## SiHCl₃ on the clean bixbyite In₂O₃(111) surface, molecularly adsorbed at 0.56 per nm²
r²SCAN+rVV10 results
remark: at best metastable, as a reacted form is lower in r2SCAN+rVV10
shortest bond from adsorbate Cl to surface In: 2.62 Å
shortest bond from adsorbate Si to surface O: 1.76 Å
largest change in d(Si–Cl) from the free to the adsorbed molecule: 0.191 Å
largest change in d(Si–H) from the free to the adsorbed molecule: 0.007 Å